At the r2SCAN+rVV10 level, NaTlReCl6 (space group P-31c) shows an electron mass m* in the basal (ab) plane of 7.5 m_e and an electron effective mass along [001] of 6.9 m_e. At the DFT-r2SCAN level, Na3AgS2 (space group Ibam) shows an electron effective mass along [100] of 0.37 m_e, a me* along b of 0.44 m_e and an electron effective mass along [001] of 0.48 m_e. At the DFT-r2SCAN level, PbTi2O5 (space group Pmmn) shows an electron effective mass along [100] of 1.0 m_e and a me* along b of 1.2 m_e. According to DFT-r2SCAN, K3Na3HgF8 (space group R-3m) has an electron mass m* in the basal (ab) plane of 0.89 m_e and an electron effective mass along [001] of 0.96 m_e. According to DFT-r2SCAN, pabstite (BaSnSi3O9) has an electron mass m* in the basal (ab) plane of 0.58 m_e and an electron effective mass along [001] of 0.44 m_e. At the DFT-r2SCAN level, CuNb2O6 (space group C2) shows an electron effective mass me* at 3° from the (001) normal of 4.3 m_e, an electron effective mass along a direction 3° from [100] of 18 m_e and a me* along b of 38 m_e. According to r2SCAN+rVV10, C17H14ClNO (space group P2_1) has an electron effective mass along a direction 13° from [100] of 5.4 m_e, a me* along b of 6.7 m_e and an electron effective mass me* at 13° from the (001) normal of 11 m_e. At the DFT-r2SCAN level, Ba3AgF7 (space group Cmcm) shows an electron effective mass along [001] of 0.61 m_e, a me* along b of 0.65 m_e and an electron effective mass along [100] of 0.66 m_e. According to r2SCAN+rVV10, NaTl3Np2Te6 (space group C2/m) has an electron mass 10° off the [10−1] direction of 5.1 m_e, a me* along b of 8.4 m_e and an electron mass 15° off the [101] direction of 11 m_e. According to DFT-r2SCAN, ZnSc2F8 (space group C2/m) has a me* along b of 4.6 m_e, a me* (22° from [001]) of 5.2 m_e and an electron mass 4° off the [101] direction of 8.7 m_e. According to DFT-r2SCAN, TlGaP2S7 (space group C2) has an electron mass 21° off the [10−1] direction of 0.97 m_e, a me* along b of 1.5 m_e and an electron mass 4° off the [101] direction of 2.2 m_e. According to r2SCAN+U, BaYb2NiO5 (space group Immm) has a me* along b of 20 m_e, an electron effective mass along [001] of 24 m_e and an electron effective mass along [100] of 35 m_e. According to r2SCAN+U, columbite-type NiV2O6 (space group Pbcn) has an electron effective mass along [001] of 3.2 m_e, an electron effective mass along [100] of 3.7 m_e and a me* along b of 4.5 m_e. According to DFT-r2SCAN, Na2RuTeO6 (space group R3) has an electron mass m* in the basal (ab) plane of 8.4 m_e and an electron effective mass along [001] of 36 m_e. At the r2SCAN+rVV10 level, TlHfPS5 (space group P-1) shows a me* at 3° from b of 0.44 m_e, an electron mass 17° off the [10−1] direction of 3.1 m_e and an electron effective mass at 18° from the normal to the bc plane of 7.1 m_e. According to r2SCAN+rVV10, KMnPuSe3 (space group Cmcm) has an electron effective mass along [001] of 6.6 m_e and an electron effective mass along [100] of 7.1 m_e.